Within r2SCAN+rVV10, CuAl2-type FeSn2 (-0.8% biaxial strain in the (001) plane) is found to have a magnetic moment of 0.63 μB per atom. Within DFT (PBEsol), Fe3B (space group I-42m) (-3.6% biaxial strain in the (100) plane) is found to have a volume of 8.9 Å³ per atom. Within DFT (PBEsol), Ta3NbFe4Co4Ga4 (space group P-43m) (at 2 GPa) is found to have a density of states within about 0.4 eV of the Fermi level of 0.615 states/eV per atom, a spin polarisation near the Fermi level of 49.91 % and a largest spin moment on one atom of 0.567 μB. Ta4AlPb (space group I422) was studied in PET-OMAD-S (machine-learned potential), where its elastic constant C44 equals 59.78 GPa, its Poisson's ratio (Hill average) equals 0.323, its longitudinal speed of sound in a polycrystal equals 4.211 km/s, its transverse speed of sound in a polycrystal equals 2.154 km/s and its elastic Debye temperature equals 271.7 K. Within r2SCAN meta-GGA, ZrTeF2 (space group Pmmn) is found to have an onset of strong absorption (10 per μm) of 1.990 eV, a reflectance at 589 nm of 38.85 %, a refractive index at 589 nm of 4.184, an extinction coefficient at 589 nm of 0.704, a refractive index at 193 nm of 1.029 and an extinction coefficient at 193 nm of 1.479. Within AM05, YAgSSe (space group P21) (at 8 GPa) is found to have a hole mass (harmonic mean over directions) of 0.405 m_e. Within HSE06 hybrid DFT, BaMg2Si2O7 (space group C2/c) (+4.5% biaxial strain in the (001) plane, other dimensions held) is found to have a calculated smallest direct gap of 5.913 eV, an energy relative to the unstrained cell of 10.77 meV/atom and a mean in-plane stress, positive in tension of 3.547 GPa. Hg2MgTe3 (space group I4/mmm) was studied in HSE06 hybrid DFT, where its formation energy equals -0.35 eV per atom. Hf2NbC2N (space group Imm2) was studied in MS-PBEl, where its density of states within about 0.2 eV of the Fermi level equals 0.278 states/eV per atom. Within DFT (PBEsol), Ti3MoN4 (space group R-3m) (+1% biaxial strain in the (0001) plane) is found to have a density of states within about 0.2 eV of the Fermi level of 0.468 states/eV per atom, an energy relative to the unstrained cell of 2.748 meV/atom and a mean in-plane stress, positive in tension of 4.852 GPa. Within HSE06 hybrid DFT, Cu2ZnSiTe4 (space group Aem2) is found to have a density of states within about 0.4 eV of the Fermi level of 0.100 states/eV per atom. FeCoNi2B4 (space group Pm) was studied in MACE-MPA-0 (machine-learned potential), where its formation energy equals -0.30 eV per atom. Within HSE06 hybrid DFT, TaZnAl2 (space group I4/mmm) is found to have an elastic constant C13 of 61.67 GPa, an elastic constant C33 of 290.5 GPa, an elastic constant C44 of 107.3 GPa, a Poisson's ratio (Hill average) of 0.217, a longitudinal speed of sound in a polycrystal of 5.816 km/s and a transverse speed of sound in a polycrystal of 3.498 km/s. Ba2CdSeO6 (space group Fm-3m) was studied in SevenNet-0 (machine-learned potential), where its volume equals 14.3 Å³ per atom. Within r2SCAN+rVV10, Ba2TiNbO6 (space group P4/mmm) is found to have a density of states within about 0.2 eV of the Fermi level of 0.213 states/eV per atom. SrRuCuZn (space group R3m) was studied in vdW-DF-cx, where its calculated band gap equals 0.00 eV. Ir2Co3PtAl2 (space group Pmmm) (-1% biaxial strain in the (001) plane) was studied in r2SCAN meta-GGA, where its volume equals 13.0 Å³ per atom. Zn3Al2S5Se (space group R3) (+1% biaxial strain in the (0001) plane) was studied in HSE06 hybrid DFT, where its lattice constant a equals 6.740 Å, its lattice constant c equals 18.30 Å, its density equals 3.385 g/cm³, its mean distance to the nearest neighbour equals 2.304 Å, its shortest distance from Se to its first shell of neighbours equals 2.387 Å and its longest distance from Se to its first shell of neighbours equals 2.387 Å. Within DFT (PBEsol), Ta2V4FeIr (space group Pm) is found to have a density of states within about 0.2 eV of the Fermi level of 0.705 states/eV per atom. rh-In2O3 (+0.75% shear strain between [0001] and [1-100]) was studied in HSE06 hybrid DFT (remark: doubtful), where its hole mass (harmonic mean over directions) equals 1.514 m_e. Within HSE06 hybrid DFT, TiZnPb2 (space group P4/mmm) is found to have an elastic constant C33 of 125.2 GPa, an elastic constant C44 of 14.51 GPa, a Poisson's ratio (Hill average) of 0.372, a longitudinal speed of sound in a polycrystal of 3.097 km/s, a transverse speed of sound in a polycrystal of 1.396 km/s and an elastic Debye temperature of 167.4 K. LiBaTeF (space group P4/nmm) was studied in LMBJ, where its electron effective mass equals 0.58 electron masses. Cd5Hg2Se7 (space group R3m) was studied in r2SCAN meta-GGA, where its volume equals 29.1 Å³ per atom. V2Se3 (space group R-3c) was studied in r2SCAN meta-GGA, where its volume equals 18.5 Å³ per atom.